compound	case	method	remark	result
α-cristobalite SiO2(101) with 4.9 Cl per nm²	etch step (*O)3SiCl + HF(g) + NH3(g) → (*O)2SiClF + *OH + NH3(g) (HF breaking the Si-O back bond, with NH3 as the proton's relay), 1.63 nm² cell	HSE06-D3(BJ)//r2SCAN+rVV10	not checked against measurements	co-adsorption energy of the two reactant molecules (negative if bound) -0.91 eV; ΣE(isolated products) − ΣE(isolated reactants) 0.24 eV; E(separated products) − E(separated reactants) at the best site found -0.22 eV; energy change on forming the adsorbed products from the separated reactants -0.38 eV
hydrogen-passivated Ge(100)-2×1 surface with one hydrogen atom on each dimer atom	etch step (*Ge)2(*GeH)GeH + HF(g) + H2O(g) → (*Ge)2GeHF + *GeH2 + H2O(g) (HF breaking the Ge-Ge dimer bond, with H2O as the proton's relay), 1.28 nm² surface cell	HSE06-D3(BJ)//r2SCAN+rVV10 with a ωB97M-V cluster correction	not checked against measurements	co-adsorption energy of the two reactant molecules (negative if bound) -0.73 eV
(0001) surface of β-Si₃N₄ terminated by NH₂ (6.0 nm⁻²) and NH (6.0 nm⁻²)	etch step (*N)2(*NH)SiH + HF(g) + H2O(g) → (*N)2SiHF···*NH2 + H2O(g) (HF adding across the Si-N back bond (to *NH), with H2O as the proton's relay), 1.50 nm² surface cell	HSE06-D3(BJ)//r2SCAN+rVV10 with a ωB97M-V cluster correction	not checked against measurements	co-adsorption energy of the two reactant molecules (negative if bound) -1.32 eV